First-principles data

At the HSE06 + SOC level, holes in the valence band of chalcopyrite ZnSiSb2 shows a Seebeck coefficient at room temperature and a carrier concentration of 1e+18 cm⁻³ of 369 uV/K, a Seebeck coefficient at room temperature and a carrier concentration of 1e+19 cm⁻³ of 198 uV/K and a Seebeck coefficient at room temperature and a carrier concentration of 1e+20 cm⁻³ of 69 uV/K.
According to r2SCAN, orthorhombic ScGaS3 (Pnma) (T/K = 600) has a phonon frequency below which 50% of the heat is carried for a grain size of 100 nm of 60 1/cm and a phonon frequency below which 90% of the heat is carried for a grain size of 100 nm of 143 1/cm.
At the r2SCAN level, A15 niobium-germanium (remark: In frozen waves, with the same functional and other k-points, the mode nearest to the one at 26i cm⁻¹ lies at 5, so that frequency is doubtful; In frozen waves, with the same functional and other k-points, the mode nearest to the one at 108 cm⁻¹ lies at 121, so that frequency is doubtful) shows a bulk modulus of 181 GPa.
At the r2SCAN level, hexagonal V4Al23 (P63/mmc) shows a per-axis rms displacement of V atoms from equilibrium at 298 K of 0.060 angstrom and a per-axis rms displacement of Al atoms from equilibrium at 298 K of 0.084 angstrom.
According to r2SCAN+U, Sr2FeTeO6 (P-1) (remark: has imaginary modes) has a minimum phonon frequency (negative if imaginary) of -44 1/cm, a phonon cut-off frequency ν_max of 742 1/cm and a frequency of the uppermost LO branch as q → 0 of 734 1/cm.
According to HSE06 + SOC, Sr2NbO3N (Cmcm) has a S (undoped, 900 K) of -246 uV/K.
At the r2SCAN+rVV10 level, rhombohedral CsRb4K3I8 (R-3m) shows an rms vibrational amplitude of iodine in the c direction at 298 K of 0.192 angstrom and an rms displacement of I perpendicular to c at 298 K of 0.193 angstrom.
At the r2SCAN + SOC level, holes in the valence band of monoclinic YGa2BO6 (C2/c) shows a Seebeck coefficient at 900 K and a carrier concentration of 1e+18 cm⁻³ of 836 uV/K, a Seebeck coefficient at 900 K and a carrier concentration of 1e+19 cm⁻³ of 637 uV/K, a Seebeck coefficient at 900 K and a carrier concentration of 1e+20 cm⁻³ of 439 uV/K and a Seebeck coefficient at 900 K and a carrier concentration of 1e+21 cm⁻³ of 246 uV/K.